{"formula": "nickel monosilicide (NiSi)", "sg": "Pnma", "case": "O–O complex, with each O sitting off-centre in its own Ni vacancy,, MnP type structure, 96-site supercell, 2.24 Å apart, on lattice sites 3.85 Å apart, sharing 2 host neighbours, each O beside 3 Si", "xc": "r²SCAN", "excess relaxation volume of the pair over the two separated defects combined [Å3]": -2.0, "maximum displacement d_max of the host atoms [Å]": 0.37, "partial charge on oxygen from Bader analysis [e]": -1.70, "d_min(O-Si) [Å]": 1.75, "distance of the oxygen atom from its nominal lattice position [Å]": 1.13}
{"formula": "molybdenum (Mo)", "sg": "Im-3m", "case": "W on one Mo site paired with F displaced from the center of a second, vacant Mo site, 4.58 Å pair in a 108-site cell, parent sites 4.46 Å apart, 1 host atom common to both first shells, F–Mo coordination number 5", "xc": "r²SCAN", "excess relaxation volume of the pair over the two separated defects combined [Å3]": 0.0, "maximum displacement d_max of the host atoms [Å]": 0.08, "partial charge on tungsten from Bader analysis [e]": -0.15, "d_min(W-Mo) [Å]": 2.67, "distance of the tungsten atom from its nominal lattice position [Å]": 0.01, "partial charge on fluorine from Bader analysis [e]": -0.79}
{"formula": "Cu", "sg": "Fm-3m", "case": "Ni-N pair (Ni on Cu's site and interstitial N), 108-site supercell, 1.80 Å apart, sharing 4 host neighbours, N beside 5 Cu", "xc": "r²SCAN", "excess relaxation volume of the pair over the two separated defects combined [Å3]": -0.3, "maximum displacement d_max of the host atoms [Å]": 0.13, "partial charge on nickel from Bader analysis [e]": 0.15, "d_min(Ni-Cu) [Å]": 2.48, "distance of the nickel atom from its nominal lattice position [Å]": 0.10, "partial charge on nitrogen from Bader analysis [e]": -1.17}
{"formula": "elemental ruthenium (Ru)", "sg": "P6_3/mmc", "case": "substitutional-interstitial Mn-N pair (Mn on the Ru site), 96-site supercell, pair separation 4.26 Å, 1 common host neighbor, N coordinated by 6 Ru", "xc": "r²SCAN", "excess relaxation volume of the pair over the two separated defects combined [Å3]": -0.3, "maximum displacement d_max of the host atoms [Å]": 0.15, "partial charge on manganese from Bader analysis [e]": 0.68, "d_min(Mn-Ru) [Å]": 2.57, "distance of the manganese atom from its nominal lattice position [Å]": 0.01, "partial charge on nitrogen from Bader analysis [e]": -1.09}
{"formula": "Ir", "sg": "Fm-3m", "case": "Mn-Mn pair (Mn on Ir's site), 108-site supercell, 2.73 Å apart, on lattice sites 2.72 Å apart, sharing 4 host neighbours, antiparallel moments", "xc": "r²SCAN", "excess relaxation volume of the pair over the two separated defects combined [Å3]": 0.1, "maximum displacement d_max of the host atoms [Å]": 0.02, "partial charge on manganese from Bader analysis [e]": 0.95, "d_min(Mn-Ir) [Å]": 2.71, "distance of the manganese atom from its nominal lattice position [Å]": 0.00}